First-principles data

Compound, Symmetry, System, Theory, Remark, Defect formation energy [eV]
Ba2ScPbO6, Fm-3m, "neutral H interstitial, 40-atom cell, from the pure elements", vdW-DF2, doubtful: it includes the strain energy of another functional's geometry, -1.29